First-principles data

PET-MAD, by classical dynamics run on WNa4O5 in P-1, element: Na, temperature: 600, vacancies: 2 (remark: an upper limit) finished: log₁₀ D*(Na) (value or upper bound, 600 K, 2% Na vacancies, uMLIP MD) = -7.99 cm²/s, log₁₀ Na-ion conductivity (or upper bound) at 600 K with 2% Na vacancies from MD with a universal interatomic potential = -3.00 S/cm
PET-MAD, by classical dynamics run on AlMgNaF6 in Imma, element: Na, temperature: 600, vacancies: 2 finished: log₁₀ D*(Na) (value or upper bound, 600 K, 2% Na vacancies, uMLIP MD) = -5.64 cm²/s, log₁₀ Na-ion conductivity (or upper bound) at 600 K with 2% Na vacancies from MD with a universal interatomic potential = -0.88 S/cm, activation energy for Na diffusion with 2% Na vacancies from MD with a universal potential = 0.34 eV
PET-MAD, by classical dynamics run on Na2Ba3Sc2O5Se2 in I4/mmm, element: Na, temperature: 600, vacancies: 2 finished: log₁₀ D*(Na) (value or upper bound, 600 K, 2% Na vacancies, uMLIP MD) = -6.57 cm²/s, log₁₀ Na-ion conductivity (or upper bound) at 600 K with 2% Na vacancies from MD with a universal interatomic potential = -1.94 S/cm, activation energy for Na diffusion with 2% Na vacancies from MD with a universal potential = 0.21 eV